First-principles data

[r2SCAN+D3(BJ)] orthorhombic ordered CsNa0.5Li0.5Te0.75Se0.25 in Fmm2 (remark: doubtful: it includes the strain energy of another functional's geometry): mixing energy relative to Cs2NaLiTe2 and Cs2NaLiSe2 in the P-4m2 structure = 8.328 meV atom⁻¹